Simulation summary

With r²SCAN, we obtain for an O atom (bonded to 2 In and 2 Zn at 1.98 to 2.16 Å) in a-InGaZnO4 obtained at a quenching rate of 3 K ps⁻¹ (quenched sample no. 8, free of defects) (remark: such values missed their lab check; a learned potential made the glass) a ¹⁷O quadrupolar coupling constant C_Q of -2.55 MHz and a η_Q of 0.37.